{"formula": "gas-phase dissociative electron attachment e⁻ + InCl2(NEt2) → InCl(NEt2) + Cl⁻", "xc": "PBE0-D3(BJ)//ωB97X-D3(BJ)", "remark": "not checked against measurements", "thermodynamic threshold (T = 0 K) [eV]": 0.06}
{"formula": "gas-phase dissociative electron attachment e⁻ + n-C3F7OCH3 → n-C3F7 + OCH3⁻", "case": "parent molecule: heptafluoropropyl methyl ether", "xc": "PBE0-D3(BJ)//ωB97X-D3(BJ)", "remark": "not checked against measurements", "thermodynamic threshold (T = 0 K) [eV]": 2.61}
{"formula": "gas-phase dissociative ionization e⁻ + Mn(MeCp)(CO)3 → Mn(CO)3⁺ + MeCp + 2 e⁻", "xc": "PBE0-D3(BJ)//ωB97X-D3(BJ)", "remark": "the double hybrid and the other functionals disagree", "thermodynamic threshold (T = 0 K) [eV]": 11.08}
{"formula": "the gas-phase ion-pair formation e⁻ + MgMe → Mg⁺ + CH3⁻ + e⁻", "xc": "r2SCAN-D4//ωB97X-D3(BJ)", "remark": "not checked against measurements", "thermodynamic threshold (T = 0 K) [eV]": 8.65}
{"formula": "dissociative (e,2e) ionization of gas-phase Ru(O2CH) to Ru⁺ and neutral O2CH", "xc": "CCSD(T)//ωB97X-D3(BJ)", "remark": "not checked against measurements; an atom's spin-orbit lowering may be too small", "thermodynamic threshold (T = 0 K) [eV]": 11.08}
{"formula": "gas-phase dissociative electron attachment e⁻ + EtOH → OEt⁻ + H", "case": "parent molecule: ethanol", "xc": "CCSD(T)//ωB97X-D3(BJ)", "remark": "not checked against measurements", "thermodynamic threshold (T = 0 K) [eV]": 2.77}
{"formula": "production of NH2⁻ plus Zr(NH2)2 by dissociative attachment of a free electron to vapor-phase Zr(NH2)3", "xc": "CCSD(T)//ωB97X-D3(BJ)", "remark": "not checked against measurements; a ground state's spin is unsure", "thermodynamic threshold (T = 0 K) [eV]": 3.80}
{"formula": "gas-phase dissociative electron attachment e⁻ + MoCp(CO)2 → Mo(CO)2 + Cp⁻", "xc": "PBE0-D3(BJ)//ωB97X-D3(BJ)", "remark": "not checked against measurements; a ground state's spin is unsure", "thermodynamic threshold (T = 0 K) [eV]": 2.58}
{"formula": "loss of Cl⁻ from HfCl(NH2)3 on gas-phase electron attachment to leave neutral Hf(NH2)3", "xc": "B2GP-PLYP-D3(BJ)//ωB97X-D3(BJ)", "remark": "not checked against measurements", "thermodynamic threshold (T = 0 K) [eV]": 2.03}
{"formula": "gas-phase reaction e + As(SiH3)2 → SiH3⁺ + As(SiH3) + 2e", "xc": "ωB97M-V//ωB97X-D3(BJ)", "remark": "not checked against measurements", "thermodynamic threshold (T = 0 K) [eV]": 10.66}
{"formula": "gas-phase dissociative electron attachment e⁻ + 1-C6H12 → CH2CHCH2CH2CH2⁻ + CH3", "case": "parent molecule: 1-hexene", "xc": "CCSD(T)//ωB97X-D3(BJ)", "remark": "not checked against measurements", "thermodynamic threshold (T = 0 K) [eV]": 3.64}
{"formula": "gas-phase dissociative ionization e⁻ + BH2Ph → BH2⁺ + Ph + 2 e⁻", "xc": "ωB97M-V//ωB97X-D3(BJ)", "remark": "not checked against measurements", "thermodynamic threshold (T = 0 K) [eV]": 13.36}